DFT results

Crystal, Space group, Case, Functional, Remark, Electron work function [eV], measured
C54 Ge2Ti, Fddd, "(0 0 1) facet, 8.7 Å film", GGA-PBE, -, 4.24, -
AgSc, -, "(110)-cut slab, about 12 Å thick", GGA-PBE, -, 3.60, -
hexagonal Cu2IN2Sc, P-6m2, "(11-20) facet, 9.7 Å film", r²SCAN, -, 4.55, -
PtPdGe2, Pmn21, "(100) surface, 7.3 Å film", vdW-DF-cx, -, 4.78, -
cubic GePdY, F-43m, "(1 1 0) facet, 11.4 Å film", GGA-PBEsol, -, 3.51, -
tetragonal Ge2IrNiPd2, P-4m2, "(0 0 1) facet, 6.4 Å film", LDA, -, 4.91, -
epsilon-CoSi, -, "(0 0 1) facet, 8.8 Å film", GGA-PBEsol, -, 4.59, CoSi (P213): work function 4.87 eV (polycrystal)
BiNa, -, "(110)-cut slab, about 12 Å thick ({100} on the underlying cubic axes), with Li for the outermost Na", LDA, -, 4.16, -
Co, Fm-3m, "(111) surface, 16.0 Å film", LDA, -, 5.40, "Co (fcc, Fm-3m): work function 5 eV"
tetragonal Co2Ge2Y, I4/mmm, "(1 0 0) facet, 5.9 Å film", GGA-PBEsol, -, 4.22, -
monoclinic CrF2, P2_1/c, "(0 0 1) facet, 11.8 Å film", RPBE, -, 4.22, -
khatyrkite (Al2Cu), -, "(1 0 0) facet, 9.1 Å film", r²SCAN, -, 4.24, -
trigonal AgAu3In, P3m1, "(11-20) facet, 4.6 Å film", LDA, -, 5.02, -
monoclinic Te4TiV, P2/m, "nanosheet, 2 layers", HSE06, doubtful: this k-mesh is coarse for a metal, 5.13, -
tetragonal BiSbSr4, I4mm, "(1 0 0) facet, 7.5 Å film", GGA-PBEsol, -, 2.71, -
hexagonal BaSi2, P6/mmm, "(11-20) facet, 10.2 Å film", GGA-PBE, -, 3.07, -